Calculated properties

According to HSE06, V_Ir[0] (site 3 of 4) in Ir₉Ta₂Zr (#123) (24 atoms per supercell) has an electronic DOS in a window of about ±0.4 eV centered on the Fermi energy of 0.403 states/eV per atom.
At the PBEsol level, Ru₇Si₆Zr₄ (#229) shows an electronic DOS in a window of about ±0.4 eV centered on the Fermi energy of 0.663 states/eV per atom.
At the SCAN level, TiWAl6 (C2/m) shows an electronic DOS in a window of about ±0.4 eV centered on the Fermi energy of 0.265 states/eV per atom.
At the rev-vdW-DF2 level, Al_Ti[0] in Al₁₆Ru₇Ti₆ (#225) (29 atoms per supercell) shows an electronic DOS in a window of about ±0.4 eV centered on the Fermi energy of 0.529 states/eV per atom.
According to r²SCAN+D3(BJ), Cl substituting for Se in TaW3S6Se2 (Pmm2) (1 in 4) has an electronic DOS in a window of about ±0.4 eV centered on the Fermi energy of 0.155 states/eV per atom.
At the r²SCAN level, Ge₅Sn (#20) shows an electronic DOS in a window of about ±0.4 eV centered on the Fermi energy of 0.035 states/eV per atom.
At the LDA level, L12 Pt₃Ti (#221) shows an electronic DOS in a window of about ±0.4 eV centered on the Fermi energy of 0.839 states/eV per atom.
At the PBEsol level, V_Pd[0] (site 2 of 5) in In₃Pd₁₂W (#123) (32 atoms per supercell) shows an electronic DOS in a window of about ±0.4 eV centered on the Fermi energy of 0.512 states/eV per atom.
At the PBEsol level, AlGaIn₄Sb₆ (#5) shows an electronic DOS in a window of about ±0.4 eV centered on the Fermi energy of 0.410 states/eV per atom.
According to GFN1-xTB (tight binding), P_Si (site 5 of 5) in ordered Ge₂.₅Si₂.₅C (#1) (sublattice concentration 1/10) has an electronic DOS in a window of about ±0.4 eV centered on the Fermi energy of 0.305 states/eV per atom.
At the HSE06 level, Pd_Au[0] in AuBBa₂Pd₆ (#166) (40 atoms per supercell) shows an electronic DOS in a window of about ±0.4 eV centered on the Fermi energy of 0.193 states/eV per atom.
At the HSE06 level, V_Pd[0] (next to 2 Nb, 8 Pd and 2 Zn) in NbPd₆Zn (#123) (32 atoms per supercell) shows an electronic DOS in a window of about ±0.4 eV centered on the Fermi energy of 0.246 states/eV per atom.
According to r²SCAN+SOC, La_Ta (site 1 of 2) in 6R-Se₂Ta (#160) (sublattice concentration 1/8) (remark: doubtful: the cells may differ in a second way, such as a distortion that only some of them made, so their differences needn't come from the stated change) has an electronic DOS in a window of about ±0.4 eV centered on the Fermi energy of 0.432 states/eV per atom.
According to r²SCAN, MoPt₅ (#189) has an electronic DOS in a window of about ±0.4 eV centered on the Fermi energy of 0.985 states/eV per atom.
According to PBEsol, V_Ru[0] (8-fold site) in Ru₅Si₄W (#123) (40 atoms per supercell) has an electronic DOS in a window of about ±0.4 eV centered on the Fermi energy of 0.372 states/eV per atom.
According to r²SCAN, V_Cu[0] in AlCuTi₂ (#47) (32 atoms per supercell) has an electronic DOS in a window of about ±0.4 eV centered on the Fermi energy of 0.874 states/eV per atom.